HSE06@PBE predicts that the (100) AlO4Ta surface in I-4m2 (7.6 Å film) has an IP of 8.2 eV.

GGA-PBE predicts that Ge3Si5 in Pm has a formation energy from the elements of 0.0 eV/atom.

GGA-PBEsol predicts that a carbon atom occupying a nitrogen lattice site (C(N)) (next to 6 Ti) in HfN3Ti2 in P-3m1 (1 in 12) has a substitution energy of 1.7 eV.

PBE+D3(BJ) predicts that a 2D form of Al2MgS4 in R-3m (2 layers) has an IP of 5.3 eV.

MACE-MPA-0 (machine-learned potential) gives Pb substituting for Al in TaAlB4 in Pmmm (1 in 4) a substitution energy of 4.1 eV.

GGA-PBEsol predicts that a fluorine atom occupying an oxygen lattice site (F(O)) in MgO (1 in 16) has a length of lattice vector a of 4.258 angstrom, an average distance from the impurity site to the 6 nearest atoms of 2.219 angstrom and a relative variation of the volume per atom of 3.462 %.

GGA-PBEsol predicts that Ni2Si2Y in I4/mmm has an average DOS within approximately ±0.4 eV of the Fermi level of 0.612 states/eV per atom.

r²SCAN+D3(BJ) gives Te substituting for S (next to 3 Mo) in MoVS4 in P-6m2 (1 in 16) (remark: doubtful: it includes the strain energy of another functional's geometry) a substitution energy of 1.3 eV.

r²SCAN gives the (010) Al3Cu surface in R-3m (7.0 Å film) (remark: doubtful) an average DOS within approximately ±0.2 eV of the Fermi level of 0.327 states/eV per atom.

r²SCAN predicts that In2Al8P5SbAs4 in Cm has a volume of 23 Å³ per atom.

HSE predicts that Sb substituting for Hf in HfTiS4 in P-3m1 (25% Sb) (remark: doubtful: the step to a band edge, which was taken from another method's bands, may not hold here) has a theoretical energy gap between occupied and unoccupied states of 0.000 eV.

GGA-PBEsol predicts that a vanadium atom occupying a tin lattice site in Ge3Si2Sn in P3m1 (1 in 4) has a length of lattice vector a of 4.007 angstrom, a c lattice constant of 10.02 angstrom, an average distance from the impurity site to the 4 nearest atoms of 2.414 angstrom and a relative variation of the volume per atom of -2.193 %.